Calculated properties

crystal  symmetry  case  method  defect formation energy [eV]
MoSiC2  R3m  neutral vacant Mo site (Va_Mo) (site 1 of 2), 32-atom simulation cell, with respect to the elemental phases  DFT-PBEsol  3.33